Simulation summary

Compound  Space group  Case  Functional  Remark  Result
Ti₅Si₃  P6₃/mcm  Mn₅Si₃-type phase, stretched in the [0001] direction under uniaxial stress conditions  RPBE  -  tensile Cauchy stress σ at a strain of 1% 2.37 GPa; tensile Cauchy stress σ at a strain of 2.5% 5.65 GPa; tensile Cauchy stress σ at a strain of 5% 10.4 GPa; tensile Cauchy stress σ at a strain of 7.5% 14.3 GPa
Mo  Im3̄m  periodically ordered alloy containing 1 Si_Mo per 16 Mo lattice sites, uncharged Mo₁₅Si ordered cell, symmetry Pm-3m, pulled along [100] under uniaxial stress  PBEsol  -  tensile Cauchy stress σ at a strain of 1% 3.38 GPa; tensile Cauchy stress σ at a strain of 2.5% 8.04 GPa; tensile Cauchy stress σ at a strain of 5% 14.8 GPa; tensile Cauchy stress σ at a strain of 7.5% 19.9 GPa; tensile Cauchy stress σ at a strain of 10% 23.7 GPa; tensile Cauchy stress σ at a strain of 12.5% 25.1 GPa
InAs  F4̄3m  pulled along [100] under a steady isostatic pressure of 8 GPa, otherwise free to deform, stress and strain zeroed after pressurization  RPBE  past the first instability in r2SCAN  tensile Cauchy stress σ at a strain of 20% 11.8 GPa; tensile Cauchy stress σ at a strain of 22.5% 13.0 GPa; tensile Cauchy stress σ at a strain of 25% 13.7 GPa; tensile Cauchy stress σ at a strain of 27.5% 14.0 GPa; tensile Cauchy stress σ at a strain of 30% 13.7 GPa
ZnS  F-43m  in tension along [100], other stresses relaxed  r2SCAN  -  tensile Cauchy stress σ at a strain of 30% 24.0 GPa
RuSi  Pm3̄m  under uniaxial strain perpendicular to (111), in-plane lattice parameters fixed  PBEsol  -  tensile Cauchy stress σ at a strain of 1.2% 4.29 GPa; tensile Cauchy stress σ at a strain of 3% 10.1 GPa; tensile Cauchy stress σ at a strain of 6% 17.8 GPa
TiAl₃  I4/mmm  D0₂₂, ideal tension in [110], relaxed transverse and shear stresses  r2SCAN  run without spin, though a magnetic state lies lower at the highest stress  tensile Cauchy stress σ at a strain of 15% 20.7 GPa; tensile Cauchy stress σ at a strain of 17.5% 21.1 GPa; tensile Cauchy stress σ at a strain of 20% 20.6 GPa
Co  P6₃/mmc  under uniaxial tension along [0001], all other stress components relaxed  r2SCAN  past the first instability in PBEsol  tensile Cauchy stress σ at a strain of 12.5% 27.9 GPa; tensile Cauchy stress σ at a strain of 15% 30.4 GPa; tensile Cauchy stress σ at a strain of 17.5% 32.1 GPa; tensile Cauchy stress σ at a strain of 18.8% 32.9 GPa; tensile Cauchy stress σ at a strain of 19.4% 33.4 GPa; tensile Cauchy stress σ at a strain of 20% 33.9 GPa
Ti₂AlN  P6₃/mmc  MAX phase, uniaxial tension along [101̄0], all other stress components relaxed  RPBE  -  tensile Cauchy stress σ at a strain of 15% 20.8 GPa; tensile Cauchy stress σ at a strain of 17.5% 21.5 GPa; tensile Cauchy stress σ at a strain of 20% 22.0 GPa; tensile Cauchy stress σ at a strain of 22.5% 22.0 GPa; tensile Cauchy stress σ at a strain of 25% 22.0 GPa; tensile Cauchy stress σ at a strain of 27.5% 21.9 GPa
AlAs  F4̄3m  pulled along [111] under a steady isostatic pressure of 8 GPa, otherwise free to deform, stress and strain zeroed after pressurization  RPBE  -  tensile Cauchy stress σ at a strain of 1% 1.38 GPa; tensile Cauchy stress σ at a strain of 2.5% 3.45 GPa; tensile Cauchy stress σ at a strain of 5% 6.89 GPa; tensile Cauchy stress σ at a strain of 7.5% 10.2 GPa; tensile Cauchy stress σ at a strain of 10% 13.4 GPa; tensile Cauchy stress σ at a strain of 12.5% 16.1 GPa
W  Im3̄m  periodically ordered alloy containing 1 Zn_W per 16 W lattice sites, uncharged W₁₅Zn ordered cell, symmetry Pm-3m, pulled along [100] under uniaxial stress  RPBE  -  tensile Cauchy stress σ at a strain of 1% 3.30 GPa; tensile Cauchy stress σ at a strain of 2.5% 7.78 GPa; tensile Cauchy stress σ at a strain of 5% 14.1 GPa; tensile Cauchy stress σ at a strain of 7.5% 18.6 GPa; tensile Cauchy stress σ at a strain of 10% 21.0 GPa; tensile Cauchy stress σ at a strain of 12.5% 21.8 GPa
ZnO  P6₃mc  hexagonal wurtzite, hydrostatic pressure held at 4 GPa, stretched along [21̄1̄0], other stresses kept at their hydrostatic values, stress and strain zeroed after pressurization  PBEsol  -  tensile Cauchy stress σ at a strain of 1% 1.06 GPa; tensile Cauchy stress σ at a strain of 2.5% 2.63 GPa; tensile Cauchy stress σ at a strain of 5% 5.25 GPa; tensile Cauchy stress σ at a strain of 7.5% 7.63 GPa; tensile Cauchy stress σ at a strain of 10% 9.92 GPa; tensile Cauchy stress σ at a strain of 12.5% 11.9 GPa
WC  P-6m2  WC-type structure, under a constant hydrostatic pressure of 8 GPa, in tension along [2-1-10], other stresses relaxed, stress and strain counted from the hydrostatic state  RPBE  -  tensile Cauchy stress σ at a strain of 1% 6.01 GPa; tensile Cauchy stress σ at a strain of 2.5% 14.3 GPa; tensile Cauchy stress σ at a strain of 5% 26.4 GPa; tensile Cauchy stress σ at a strain of 7.5% 36.8 GPa; tensile Cauchy stress σ at a strain of 10% 45.5 GPa; tensile Cauchy stress σ at a strain of 12.5% 52.2 GPa